UAs (space group Fm-3m) / r2SCAN / average DOS within approximately ±0.4 eV of the Fermi level: 1.272 states/eV per atom / DOS spin polarization near E_F: 78.26 % / highest spin magnetic moment among all atomic sites: 2.458 μB [experimental value: ordered moment = 2.2 μB (NaCl type, for U, low-temperature f1A magnetic phase, neutron diffraction)]
La6BiSb3Te2 (space group P-1), substitutional K on the La site (next to 1 Bi, 3 Sb and 2 Te), 1 out of 18 / PBEsol / average DOS within approximately ±0.4 eV of the Fermi level: 0.336 states/eV per atom
Ag2Sn (space group C2/m) / PBEsol / average DOS within approximately ±0.4 eV of the Fermi level: 0.325 states/eV per atom
CuCo2Te4 (space group I41/amd), substitutional Br on the Te site, 1 out of 16 / PBEsol / average DOS within approximately ±0.4 eV of the Fermi level: 0.454 states/eV per atom
PtAu2Sn3 (space group R-3c), substitutional Ga on the Sn site, 1 out of 12 / PBEsol / average DOS within approximately ±0.4 eV of the Fermi level: 0.393 states/eV per atom
CuAl6 (space group I4/mmm), substitutional Ag on the Cu site, 1 out of 5 / r2SCAN / average DOS within approximately ±0.4 eV of the Fermi level: 0.322 states/eV per atom
Ti5Al2C3 (space group R-3m), Cr substituting for Al, 1 in 8 / r2SCAN / average DOS within approximately ±0.4 eV of the Fermi level: 0.396 states/eV per atom / DOS spin polarization near E_F: 1.41 % / net μ_spin per cell: 3.814 μB / highest spin magnetic moment among all atomic sites: 3.749 μB
Sc2Mn3Fe (space group P63/mmc) / r2SCAN / average DOS within approximately ±0.4 eV of the Fermi level: 0.976 states/eV per atom / DOS spin polarization near E_F: -13.23 % / highest spin magnetic moment among all atomic sites: 2.332 μB
La3Pt2 (space group R-3), neutral Pt-on-La antisite (14-fold site), 30-atom supercell / r2SCAN / average DOS within approximately ±0.4 eV of the Fermi level: 0.828 states/eV per atom
La4InSnGe4 (space group P4/m) / r2SCAN / average DOS within approximately ±0.4 eV of the Fermi level: 0.432 states/eV per atom
Zr4NiSn (space group P4/mcc) / HISS / average DOS within approximately ±0.4 eV of the Fermi level: 0.757 states/eV per atom
In5AlN3As3 (space group Cm), substitutional Se on the As site (site 2 of 3), 1 out of 9 / mBEEF / average DOS within approximately ±0.4 eV of the Fermi level: 0.085 states/eV per atom
Fe2AlB2 (space group Cmmm), Ni substituting for Fe, 1 in 10 / PBEsol / average DOS within approximately ±0.4 eV of the Fermi level: 0.478 states/eV per atom / DOS spin polarization near E_F: -3.82 % / net μ_spin per cell: 9.844 μB / highest spin magnetic moment among all atomic sites: 1.253 μB
FeAl3Si2 (space group Pbcn), Mo substituting for Fe, 1 in 4 / r2SCAN / average DOS within approximately ±0.4 eV of the Fermi level: 0.293 states/eV per atom
W (space group Im-3m) / BLYP / average DOS within approximately ±0.4 eV of the Fermi level: 0.535 states/eV per atom
ZrTiSe4 (space group P2/m), Sb substituting for Zr, 1 in 4 / r2SCAN+rVV10 / average DOS within approximately ±0.4 eV of the Fermi level: 0.245 states/eV per atom
CaMn4Al8 (space group I4/mmm), neutral vacant Mn site, 26-atom supercell / PBEsol / average DOS within approximately ±0.4 eV of the Fermi level: 0.741 states/eV per atom / DOS spin polarization near E_F: -4.53 % / net μ_spin per cell: 1.192 μB / highest spin magnetic moment among all atomic sites: 0.769 μB
V15W (space group Cmmm), substitutional Ti on the vanadium site (site 4 of 7), x_Ti = 6.67% / r2SCAN / average DOS within approximately ±0.4 eV of the Fermi level: 1.561 states/eV per atom
Mn2Rh3Ge (space group Cmmm) / HSE06 / average DOS within approximately ±0.4 eV of the Fermi level: 0.158 states/eV per atom / DOS spin polarization near E_F: 14.44 % / highest spin magnetic moment among all atomic sites: 4.235 μB
YScSe2 (space group P4/mmm), P substituting for Se (next to 2 Sc and 4 Y), 1 in 16 / r2SCAN+SOC / average DOS within approximately ±0.4 eV of the Fermi level: 0.581 states/eV per atom
Ca3CrN3 (space group Cmcm) / r2SCAN / average DOS within approximately ±0.4 eV of the Fermi level: 0.134 states/eV per atom / DOS spin polarization near E_F: 63.88 %
Al (space group I4/mmm), substitutional Cd, 1 out of 36 / PBEsol / average DOS within approximately ±0.4 eV of the Fermi level: 0.418 states/eV per atom
Ga3AlP2Sb2 (space group P3m1), neutral vacant Sb site (next to 3 Al and 1 Ga), 32-atom supercell / r2SCAN+rVV10+SOC / average DOS within approximately ±0.4 eV of the Fermi level: 0.126 states/eV per atom
MnPd2Ga (space group P4/mmm), neutral vacant Mn site, 32-atom supercell / BEEF-vdW / average DOS within approximately ±0.4 eV of the Fermi level: 0.481 states/eV per atom / DOS spin polarization near E_F: -52.80 % / net μ_spin per cell: 30.48 μB / highest spin magnetic moment among all atomic sites: 3.900 μB